crystal	space group	case	functional	ΔH$_f$ [eV/atom]
In$_4$Ca$_5$Li$_6$Br$_{20}$	P$\bar{3}$	-	r²SCAN+rVV10	-1.71
Ag$_2$PdY$_4$La$_2$	I4/mmm	no spin	DFT-r2SCAN	-0.32